DFT results

Q: What does r2SCAN give for a chlorine substitutional on phosphorus (Cl_{P}) in zincblende BP (charge +2)?
A: The Cl displacement from the ideal lattice site is 0.00 Å.

Q: What does r2SCAN give for a chlorine substitutional on arsenic (Cl_{As}) in cubic BAs (neutral, 2 unpaired electrons)?
A: The Cl displacement from the ideal lattice site is 0.39 Å.

Task: estimate the r2SCAN result for a chlorine substitutional on nitrogen (Cl_{N}) in wurtzite GaN [P6₃mc] (charge +2).
Answer: Cl displacement from the ideal lattice site 0.05 Å